Computed values

Q: What does PBE give for Cr2 La1 O6 Y1 in R3 (at 7.5 GPa)?
A: The relative change in volume ΔV/V_0 is -4.299 %.

Task: estimate the PET-OMat-S (machine-learned potential) result for Ag1 Br1 S4 in I4_1/a (remark: doubtful: it relaxed to a cell whose proportions differ from the given one's by over 8%).
Answer: atomic volume 26.9 A^3/atom

Q: What does MS2 give for ZrO2 in P42/nmc?
A: The heat of formation is -3.55 eV per atom.
Experiment gives ZrO2 (phase not stated) a formation enthalpy of -258.2 kcal/mol, or -3.732 eV/atom (298 K).

Task: estimate the PBEsol result for ZrSi3O8 in P2/m.
Answer: atomic volume 9.0 A^3/atom

Q: What does HSE06 give for a sheet of S1 Se1 Zr1?
A: The electron affinity (EA) is 5.09 eV.

Task: estimate the PBE result for Ag1 F2 Na1 in P3m1.
Answer: electron effective mass m* 0.62 m_e

Task: estimate the revPBE result for Cd3 O4 Zn1 in Pm-3m.
Answer: DOS within ~0.4 eV of E_F 0.043 states/eV per atom

Q: What does r2SCAN give for Ce1 Ir5 in P6/mmm (at 20 GPa)?
A: The relative change in volume ΔV/V_0 is -6.458 %.

Task: estimate the r2SCAN result for Hf1 Se4 Ti1 in Pmmn (at 5 GPa).
Answer: DOS within ~0.4 eV of E_F 0.171 states/eV per atom

Q: What does PBE give for Al1 Ga1 Sb2 in R3m (at 0.5 GPa)?
A: The atomic volume is 29.8 A^3/atom.

Q: What does PBE+D3(BJ) give for Mo1 S2 Se2 W1 in P-6m2?
A: The harmonic mean of the directional hole effective masses is 0.761 m_e.

Task: estimate the PBEsol result for Hf1 Zn1 in Pm-3m.
Answer: K_0 128 GPa